Computed values

DFT-PBEsol run on La2Fe2O3S2 (I4/mmm), -2.4% uniaxial strain along [110] finished: volume = 15.3 Å³/atom
PBEsol+SOC run on Ce2CN2O2 (#164) finished: computed energy gap = 0.00 eV